Simulation summary

bare Mo(110) versus methylated amorphous SiO2 (a model of SiOCH), with 2.8 Si-CH3 and 1.4 OH per nm², initial uptake of MoCl5 after the inhibitor butylphosphonic acid (100 Pa; a full layer wherever it stays), precursor at 10 Pa
functional: transition-state theory on optB88-vdW//r2SCAN+rVV10 (no better than guessing on published processes)
remark: r2SCAN+rVV10 missed its lab check on sticking probabilities; first steps on ideal surfaces, not a film's selectivity; one patch of a glass that a learned potential made; the limits are for a further step that takes 1 s or no time; the slab may have a lower form; this approach missed its lab check on selectivity
lower bound on log10(r_uptake on Mo(110) / r_uptake on SiOCH) at 250 °C: -38.4
maximum log10 ratio of uptake rates, Mo(110) over SiOCH, at 250 °C (upper bound): 0.5